First-principles data

crystal, symmetry, method, computed energy gap [eV], measured
cubic perovskite LaAlO3, -, PBE0@PBE, 5.84, LaAlO3 (amorphous): band gap = 5.6 eV
NbCr3N4, P4/mmm, DFT-PBEsol, 0.00, -